Simulation summary

Q: What does GGA-PBEsol give for WCo4Pd4 (space group Cm)?
A: The D_calc is 12.13 g/cc, the average nearest-neighbor distance ⟨dNN⟩ is 2.525 Å, the lattice constant a is 11.30 Å, the length of lattice vector b is 3.613 Å, the lattice constant c is 7.951 Å and the β angle of the conventional unit cell is 134.5 °.

Task: estimate the HSE result for tetragonal Ba2TiGeO6 (space group No. 123).
Answer: D_calc 6.676 g/cc, average nearest-neighbor distance ⟨dNN⟩ 2.116 Å, lattice constant a 5.549 Å, lattice constant c 3.968 Å and Ti-site bond length averaged over the 6 nearest neighbours 1.989 Å

Q: What does GGA-PBEsol give for orthorhombic FePbSi (space group No. 46) (remark: not the ground state)?
A: The D_calc is 9.878 g/cc, the average nearest-neighbor distance ⟨dNN⟩ is 2.548 Å, the lattice constant a is 5.119 Å, the length of lattice vector b is 6.250 Å, the lattice constant c is 6.119 Å and the Si-site bond length averaged over the 15 nearest neighbours is 3.027 Å.

Experiment gives Te3Bi4 (pilsenite, R-3m) a density of 8.45 g/cm³.
Q: What does r2SCAN+D3(BJ) give for rhombohedral Te3Bi4 (space group No. 166)?
A: The D_calc is 8.258 g/cc, the average nearest-neighbor distance ⟨dNN⟩ is 3.089 Å, the lattice constant a is 4.442 Å, the lattice constant c is 86.04 Å and the average distance from the Bi site to its first coordination shell is 3.125 Å.